DFT results

clean rutile SnO<sub>2</sub> (110) surface, ordered monolayer of the phosphonic acid C7H9O3P (R-PO(OH)2 → RPO3H* + H*, R = benzyl, H* on a surface anion), 3.11 molecules per nm², 2 per cell by rev-vdW-DF2 (remark: this kind of calculation missed its lab check; sensitive to the slab's thickness; a proton has passed between the heads, so the equation gives their average form) → monolayer thickness (top atom of the uncoated surface to top atom of the molecules, excluding H) 5.8 Å